r²SCAN+rVV10 predicts that La4Sb3Se in P2/c has a Vzz(Se) of 0.86 ×10²¹ V/m² and a Se quadrupolar asymmetry parameter ηQ of 0.85.